Formula	Space group	Method	Remark	Result
ScPdCu3Ni	R3m	PET-OMat-S (machine-learned potential)	-	GH 56.93 GPa; VRH Young's modulus 150.6 GPa; largest normal-mode wavenumber at the simulation cell's Brillouin-zone center 343.6 cm^-1; mixing energy relative to ScPdNi4 and ScPdCu4 in the F-43m structure -18.14 meV per atom; Hill-averaged Poisson ratio 0.322; speed of sound (longitudinal, polycrystalline) 5.146 km s⁻¹
ScFeB2O6	R-3	PET-OMat-S (machine-learned potential)	not the ground state	GH 87.30 GPa; VRH Young's modulus 223.0 GPa; C11 348.2 GPa; C12 123.7 GPa; C13 96.40 GPa; C33 219.0 GPa
Ca2PdRh	Fm-3m	PET-OMat-S (machine-learned potential)	-	GH 19.58 GPa; VRH Young's modulus 53.06 GPa; C11 74.83 GPa; C12 54.04 GPa; C44 29.87 GPa; Hill-averaged Poisson ratio 0.355
Mg2Cd2S3Te	Cmmm	PET-OMat-S (machine-learned potential)	-	GH 33.49 GPa; VRH Young's modulus 86.05 GPa; Hill-averaged Poisson ratio 0.284; speed of sound (longitudinal, polycrystalline) 4.836 km s⁻¹; aggregate shear-wave velocity VS 2.654 km s⁻¹; θD^el 315.8 K
Zn2C	P63/mmc	SevenNet-0 (machine-learned potential)	-	GH 25.57 GPa; VRH Young's modulus 68.73 GPa; C11 137.0 GPa; C12 39.26 GPa; C13 51.83 GPa; C33 103.3 GPa
Cs3FI2	P-3m1	SevenNet-0 (machine-learned potential)	doubtful: it relaxed to a cell whose proportions differ from the given one's by over 8%	GH 4.58 GPa; VRH Young's modulus 12.38 GPa; C11 22.17 GPa; C12 17.22 GPa; C13 7.15 GPa; C33 20.15 GPa
In2AlNSb2	I-4m2	MACE-MPA-0 (machine-learned potential)	doubtful: the cell is unstable against strain in DFT	GH 19.13 GPa; VRH Young's modulus 51.93 GPa; C11 83.59 GPa; C12 40.04 GPa; C13 54.33 GPa; C33 84.36 GPa
Cs2KAlCl6	Fm-3m	DFT-r2SCAN	-	GH 11.27 GPa; VRH Young's modulus 28.89 GPa; C11 46.57 GPa; C12 9.77 GPa; C44 8.03 GPa
TaWV2P4	Fmm2	PET-OMat-S (machine-learned potential)	-	GH 128.4 GPa; VRH Young's modulus 313.4 GPa; Hill-averaged Poisson ratio 0.220; speed of sound (longitudinal, polycrystalline) 6.456 km s⁻¹; aggregate shear-wave velocity VS 3.868 km s⁻¹; θD^el 525.2 K
Ti2Mo2C3	I4/mmm	PET-OMat-S (machine-learned potential)	-	GH 128.0 GPa; VRH Young's modulus 324.2 GPa; C11 500.1 GPa; C12 134.7 GPa; C13 106.3 GPa; C33 401.4 GPa
LiMgAs	F-43m	DFT-PBEsol	-	GH 37.27 GPa; VRH Young's modulus 89.22 GPa; C11 96.70 GPa; C12 25.20 GPa; C44 38.33 GPa
VNbCN	P4/nmm	MACE-MPA-0 (machine-learned potential)	doubtful: it relaxed to a cell whose proportions differ from the given one's by over 8%	GH 106.1 GPa; VRH Young's modulus 277.8 GPa; C11 518.9 GPa; C12 250.0 GPa; C13 162.9 GPa; C33 230.7 GPa
MgCu2SiS4	I-42m	PET-OMAD-S (machine-learned potential)	-	GH 28.94 GPa; VRH Young's modulus 77.57 GPa; C11 108.2 GPa; C12 71.72 GPa; C13 68.67 GPa; C33 95.16 GPa
Al2AsPSe6Te2	P1	DFT-PBEsol	-	GH 11.76 GPa; VRH Young's modulus 30.07 GPa; Hill-averaged Poisson ratio 0.278; speed of sound (longitudinal, polycrystalline) 2.903 km s⁻¹; aggregate shear-wave velocity VS 1.609 km s⁻¹
KInH2	Cmcm	MACE-MPA-0 (machine-learned potential)	-	GH 8.58 GPa; VRH Young's modulus 22.04 GPa; largest normal-mode wavenumber at the simulation cell's Brillouin-zone center 1354 cm^-1; Hill-averaged Poisson ratio 0.285; speed of sound (longitudinal, polycrystalline) 3.146 km s⁻¹; aggregate shear-wave velocity VS 1.725 km s⁻¹
BaSrBiAsO6	R3	PET-OMat-S (machine-learned potential)	-	GH 19.97 GPa; VRH Young's modulus 56.84 GPa; C11 179.7 GPa; C12 107.9 GPa; C13 83.68 GPa; C33 195.2 GPa
HfTiMoCu	P4mm	PET-OMat-S (machine-learned potential)	-	GH 39.16 GPa; VRH Young's modulus 107.1 GPa; C11 202.8 GPa; C12 118.4 GPa; C13 96.99 GPa; C33 186.8 GPa
CsBe4P2As	P4/mmm	PET-MAD-S 1.6 (machine-learned potential)	-	GH 40.42 GPa; VRH Young's modulus 96.45 GPa; C11 146.3 GPa; C12 5.73 GPa; C13 24.20 GPa; C33 80.72 GPa
SrCa2AuN	P4/mmm	PET-OMAD-S (machine-learned potential)	-	GH 28.55 GPa; VRH Young's modulus 72.32 GPa; C11 107.5 GPa; C12 30.37 GPa; C13 23.91 GPa; C33 94.82 GPa
Mg3Hg2Te5	R3m	PET-MAD-S 1.6 (machine-learned potential)	-	GH 10.91 GPa; VRH Young's modulus 29.77 GPa; C11 54.95 GPa; C12 29.68 GPa; C13 25.15 GPa; C33 60.56 GPa
Na2S3 (sodium trisulfide)	Fdd2	PET-OMat-S (machine-learned potential)	-	GH 5.93 GPa; VRH Young's modulus 15.77 GPa; Hill-averaged Poisson ratio 0.330; speed of sound (longitudinal, polycrystalline) 3.659 km s⁻¹; aggregate shear-wave velocity VS 1.842 km s⁻¹; θD^el 205.0 K
Lu2Co2Al	Immm	SevenNet-l3i5 (machine-learned potential)	-	GH 25.76 GPa; VRH Young's modulus 71.02 GPa; Hill-averaged Poisson ratio 0.379; speed of sound (longitudinal, polycrystalline) 3.747 km s⁻¹; aggregate shear-wave velocity VS 1.656 km s⁻¹; θD^el 214.3 K
Sc2TiZn	P4/mmm	PET-MAD-S 1.6 (machine-learned potential)	-	GH 41.55 GPa; VRH Young's modulus 104.5 GPa; C11 124.5 GPa; C12 35.09 GPa; C13 56.80 GPa; C33 101.7 GPa
SrAgAsO4	Cmcm	PET-OMat-S (machine-learned potential)	-	GH 25.24 GPa; VRH Young's modulus 68.00 GPa; Hill-averaged Poisson ratio 0.347; speed of sound (longitudinal, polycrystalline) 4.636 km s⁻¹; aggregate shear-wave velocity VS 2.244 km s⁻¹; θD^el 299.1 K